Ba3HfTa2Se9 (barium hafnium tantalum selenide) (P63/mmc, no. 194), (10-10) face by r2SCAN+U → ionization energy 4.58 eV
Cs3Fe2AuAl2H12 (P-1, no. 2), (130) face, without spin polarization by r2SCAN+rVV10 → ionization energy 4.08 eV
AgZn2AlSe4 (silver zinc aluminum selenide) (I-42m, no. 121), (102) face by r²SCAN → ionization energy 5.88 eV
Cs2CdSn (P42/m), (001) surface by r2SCAN+rVV10 → ionization energy 1.72 eV
Cs2Hg3SiTe6 (C2/c), (001) surface by r²SCAN → ionization energy 4.24 eV
tricalcium dinitride (Pbca, no. 61), (001) face by r²SCAN → ionization energy 3.03 eV
Cd3Sb2O8 (C2/c), (100) surface by r²SCAN → ionization energy 7.37 eV
Mg4VO5 (magnesium vanadium oxide) (I4/m, no. 87), (001) face by r2SCAN+U → ionization energy 2.42 eV
Cd3Zn5Br16 (cadmium zinc bromide) (C2, no. 5), (100) face by r2SCAN+rVV10 → ionization energy 6.83 eV
In4AsP3 (Pmn21), (010) surface by r2SCAN+rVV10 → ionization energy 5.24 eV
GeSiF6 (C2/c, no. 15), (10-1) face by r2SCAN+rVV10 → ionization energy 9.35 eV
orthorhombic dibarium silicate, (001) face by r²SCAN → ionization energy 3.93 eV